DFT results

Formula & System & Method & Remark & Shortest Ru–Si distance between the molecule and the surface (Ru in the molecule, Si in the surface) [Å] & Shortest C–Ti distance between the molecule and the surface (C in the molecule, Ti in the surface) [Å] & Relative lengthening of the molecule's most elongated Ru-C bond upon adsorption [%] & net molecular charge in the adsorbed state (Bader partitioning) [e] \\
\hline
clean C54-TiSi$_2$(001) surface & bis(2,4-dimethylpentadienyl)ruthenium adsorbed, 1.57 nm² of surface per supercell & r²SCAN+rVV10 & crowded by its periodic images; includes a rearrangement of the surface; the adsorbed molecule has a nearly broken bond; the slab has a lower form & 2.42 & 2.31 & 85 & -1.27 \\